Computed values

crystal  case  functional  remark  result
SiO on Si-terminated C54-TiSi2(111)  -  rev-vdW-DF2  -  zero-point energy change on adsorption 0.04 eV; net Bader charge on the adsorbate -0.92 e; work function change on adsorption (one adsorbate per 1.36 nm²) 0.04 eV; highest harmonic wavenumber of the adsorbate 596 cm-1
Mo(CH2CHCH2)Cp(CO)2 adsorbed on Mo(321)  -  rev-vdW-DF2  some starts fell apart, so it may be short-lived  zero-point energy change on adsorption -0.29 eV; net Bader charge on the adsorbate -3.02 e; work function change on adsorption (one adsorbate per 1.67 nm²) -0.43 eV; highest harmonic wavenumber of the adsorbate 3140 cm-1
Ru(chd)(CO)3 adsorbed on Ru(10-11)  chd: 1,3-cyclohexadiene  rev-vdW-DF2  some starts fell apart, so it may be short-lived  zero-point energy change on adsorption -0.15 eV; net Bader charge on the adsorbate -1.35 e; work function change on adsorption (one adsorbate per 1.59 nm²) -0.40 eV; highest harmonic wavenumber of the adsorbate 3078 cm-1
C2H2/t-MoSi2(112) (Si-terminated)  -  rev-vdW-DF2  -  zero-point energy change on adsorption 0.1 eV; net Bader charge on the adsorbate -1.70 e; work function change on adsorption (one adsorbate per 1.24 nm²) -0.18 eV; highest harmonic wavenumber of the adsorbate 3020 cm-1